First-principles data

* layer of I adatoms on the Al-terminated (110) face of gamma-phase TiAl, supercell area of 1.37 nm²: rev-vdW-DF2 (remark: the surface itself rearranges) work function Φ at 4.4 nm⁻² 4.88 eV, mean net charge per adsorbate from Bader analysis, coverage 4.4 per nm² -0.69 e, work function Φ at 5.1 nm⁻² 4.78 eV, mean net charge per adsorbate from Bader analysis, coverage 5.1 per nm² -0.68 e, work function Φ at 6.6 nm⁻² 4.96 eV, mean net charge per adsorbate from Bader analysis, coverage 6.6 per nm² -0.67 e
* pseudomorphic Al0.5Ga0.5N on GaN(0001), N atom (bonded to 1 Al at 1.90 Å and 3 Ga at 1.96 Å; 1.0 Å into the Al0.5Ga0.5N from the interface at the Ga face (0001) of GaN) in a stack: HSE06 ΔSCF (remark: atoms' shifts narrowly missed their lab check; one small model of the interface; the alloy is an ordered stand-in; includes this model's interface dipole) N 1s core-level shift with respect to the mean binding energy in the GaN interior 0.04 eV
* α-GeTe [R3m], ruthenium-on-germanium substitution (Ru_Ge), under the most favourable growth conditions for the dopant, Δμ_Ru = -1.07 eV and Δμ_Ge = 0 eV relative to the elemental phases: r²SCAN+rVV10 with HSE06 band edges (remark: not checked against measurements) defect formation energy of the 0 charge state for EF at the valence band edge 1.93 eV, defect formation energy of the -1 charge state for EF at the valence band edge 2.71 eV, defect formation energy of the -2 charge state for EF at the valence band edge 2.78 eV, defect formation energy of the -3 charge state for EF at the valence band edge 3.07 eV, defect formation energy of the -4 charge state for EF at the valence band edge 3.66 eV, defect formation enthalpy with the Fermi energy at midgap 1.93 eV
* Y- and F-doped o-ZrO2 (Pca2₁), Y on 12.5% of cation sites and F on 6.25% of anion sites, zero stress, single Zr28Y4O60F4 SQS, single domain, axis 1 ∥ long axis, axis 3 ∥ P (fluorite reference): DFT (PBEsol) (remark: not checked against measurements) piezoelectric modulus d33 -2.2 pm/V, piezoelectric modulus d31 -1.8 pm/V, piezoelectric modulus d32 -2.5 pm/V, piezoelectric modulus d15 -2.4 pm/V, piezoelectric modulus d24 9.2 pm/V, piezoelectric strain coefficient d33,f of a laterally clamped film, along c -3.63 pm/V
* ordered Hf0.5Zr0.5O2 [Cmmm], tantalum-on-hafnium substitution (Ta_Hf), Δμi = 0 for all elements, relative to the elemental phases: r²SCAN with HSE06 band edges (remark: not checked against measurements) defect formation enthalpy with the Fermi energy at midgap 1.40 eV, q minimizing the formation energy E_f(q) at EF = Eg/2 above the VBM 1 e
* adsorbed B atom on Pt(111): rev-vdW-DF2 (remark: this method missed its lab check) E_f (vs. BH3(g), H2(g)) -1.60 eV
* B–As pair (neutral atoms, isolated), lowest electronic state found, unrestricted calculation: scalar-relativistic CCSD(T) (remark: unlike r2SCAN's) 2M_S at R = 1.6 Å 0.00
* the reaction CH3CHOH* → CH3CHO* + H* on Mo(110): r²SCAN+rVV10//rev-vdW-DF2 (remark: not checked against measurements) reaction energy with each species adsorbed separately -1.38 eV
* AlAs [F-43m], Ga substituting for Al at an intrinsic stacking fault (ISF) on (111), in the q = 0 charge state: HSE06 on r²SCAN geometries (remark: not checked against measurements) ΔE_seg (site adjacent to the fault plane, nearest position, negative = segregation favored) 0.008 eV, segregation energy at the lowest-energy site near the fault (negative = bound) 0.001 eV
* H/Si(100), coverage 6.8 H nm⁻², adsorbed on the clean p(2×2) buckled-dimer reconstruction, 1.18 nm² supercell: RPBE//r²SCAN+rVV10 (remark: r2SCAN+rVV10 missed its lab check on level shifts) vacuum-level shift ΔE_vac from the unmodified surface, with the slab-interior potential as reference -0.32 eV
* aqueous-phase reaction between H2O and SiH2(OH)(SbH2) forming SiH2(OH)2 and SbH3, 1 M undissociated species in pure water, implicit solvent only: PBE0-D3(BJ)/SMD//B3LYP-D4 (remark: checked against only a few measurements) Gibbs free energy of reaction at 25 °C -68.7 kJ/mol
* the gas-phase ion-pair formation e⁻ + Mo(C6H6)2 → Mo(C6H6)⁻ + C6H6⁺ + e⁻: ωB97M-V//ωB97X-D3(BJ) (remark: not checked against measurements) Eth (thermochemical, 0 K) 12.06 eV